Simulation summary

aluminum nitride, native Al interstitial (Al(i)), charge +1, atom: Al with 4 N at 1.84 to 1.97 Å and 1 Al at 2.49 Å, bonded to the defect's own Al
functional: PBEsol ΔSCF on r2SCAN geometries
remark: such values missed their lab check, which had only other elements
Al 2p XPS chemical shift relative to the defect-free host: 0.95 eV

step with initial state CF* and final state C* + F* on W (110)
functional: rev-vdW-DF2
remark: not checked against measurements
energy of reaction with all species adsorbed separately: -1.32 eV

MFM capacitor at V = 0 (film: Pca21 Hf0.5Zr0.5O2 (001), both electrodes: Rh (111)), thickness = 8 cation planes, ordered alloy configuration, misfit strain applied to the fcc Rh electrodes, abrupt interfaces and a single domain assumed, polarization w.r.t. nonpolar cubic fluorite
functional: PBEsol on r2SCAN+rVV10 geometries
remark: the same calculation in HSE06 missed its lab check; the electrode is strained by up to 5.4%
conduction-band offset from the electrode Fermi level (P away from the interface): 2.05 eV
Schottky barrier for electrons Φ_Bn (P toward the contact): 2.28 eV
p-type SBH (polarization away from the interface): 2.00 eV
hole barrier height for polarization directed toward the interface: 1.77 eV

gallium antimonide in F-43m, germanium on an antimony site at an antiphase domain boundary lying on (110), charge state -1
functional: PBEsol on rescaled r2SCAN geometries (VASP)
remark: not checked against measurements
E_seg at the site nearest the fault plane, negative for binding: -0.101 eV

β-silicon nitride, P-H pair (P(Si)–H(i)), charge -2, atom: N with 1 H at 1.02 Å and 2 Si at 1.69 Å, 1.0 Å from the defect
functional: PBEsol ΔSCF on r2SCAN geometries
remark: such values missed their lab check
N 1s XPS chemical shift vs. the equivalent site in the defect-free crystal: -1.17 eV
N 1s core-level shift with respect to the site-averaged pristine bulk value: -1.45 eV

gaseous Mo(OSiH2OSiH2Cl)Cl4
functional: ωB97X-D3(BJ)
molecular dipole moment: 3.19 D

clean TiN(100) surface, C atom (bonded to 2 H, C and S) of intact adsorbed HexSH, areal coverage of 0.86 per square nanometer
functional: r2SCAN ΔSCF on r2SCAN+rVV10 geometries
remark: its lab check passed, but had no case like this; the hole is probably overscreened in this small cell
binding energy E_b of the carbon 1s level with respect to the Fermi energy after calibration to one experimental line: 286.53 eV

amorphous In-Ga-Zn oxide (In:Ga:Zn = 1:3:6), Ga atom (bonded to 4 O; 3.13 Å from the defect) at interstitial H (charge -1; as H on metal; nearest metals Ga at 1.6 Å, In at 2.4 Å, Zn at 2.9 Å, Ga at 2.9 Å and Ga at 3.0 Å)
functional: r2SCAN meta-GGA
remark: not checked against measurements; a learned potential made the glass; usually not the lowest form at this charge; without the cell's charged background, about 0.2 eV higher per unit of positive charge; with the core hole its sign may differ
initial-state ΔBE(Ga 1s) vs. the Ga mean in the defect-free film: 0.33 eV
defect-induced initial-state shift in the Ga 1s binding energy of the same atom: 0.04 eV

SiOCH model surface of methylated a-SiO2 (2.8 Si-CH3/nm², 1.4 OH/nm²), reaction O-[C3H9Si]* + Si2Cl6 → O-Si(SiCl3)Cl2* + [C3H9Si]Cl at a full inhibitor layer of (dimethylamino)trimethylsilane (bound by SiMe3(NMe2) + H* → SiC3H9* + C2H7N; 0.7 per nm²), supercell area 1.45 nm², p_gas = 10 Pa
functional: transition-state theory on rev-vdW-DF2//r2SCAN+rVV10
remark: not checked against measurements; an unconfirmed saddle; one patch of a glass that a learned potential made; the slab may have a lower form; with estimated vibrations
lg(r_net / s⁻¹) per site, competing pathways excluded, T = 250 °C: -20.5
lg(r_net / s⁻¹) per site, competing pathways excluded, T = 400 °C: -16.3
lg(r_net / s⁻¹) per site, competing pathways excluded, T = 550 °C: -13.6

H loss from H2O* to give OH* and H* on the Si-terminated (112) facet of tetragonal-phase MoSi2 already carrying 7.3 O adatoms per nm², supercell area of 1.24 nm²
functional: RPBE//rev-vdW-DF2
remark: the surface itself rearranges; the layer rearranges into a lower form than its reference; the layer has a lower arrangement that the search missed; the barrier may be too high, as the path starts above the reactants' lowest state; counts from the reactant's rearranged layer; the top may be too high, as its layer is in a higher form than the reactant's; may include a further rebuilding of the surface
E_TS − E_IS, with the adsorbed reactant as initial state: 0.86 eV
reverse barrier height, E_b,rev, from products at infinite separation on the surface: 2.18 eV

IGZO in P2/m, Sn-H pair (Sn(Ga)–H(i)), ordered cations, spin moment of 1 μB in the +1 charge state and 0 μB in the 0 charge state, with the +1 state in a metastable geometry
functional: HISS
remark: one charge is never the lowest (negative U); the pair isn't bound at some charges; such values missed their lab check
E_em for electron capture at q = +1 (vertical, if radiative): 0.27 eV
vertical photoionization energy for electron emission from charge state 0: 3.65 eV
vertical photoluminescence energy for hole capture at charge 0: 0.39 eV
vertical photoionisation energy for hole release from charge state +1: 3.77 eV

dysprosia in Ia-3, F substitutional on O (FO)
functional: HSE06 hybrid DFT
remark: the host's gap may be too narrow; this method missed its lab check; 4f levels left out
(+/0) defect level above the top of the valence band: 5.00 eV
donor ionization energy (+/0): 0.47 eV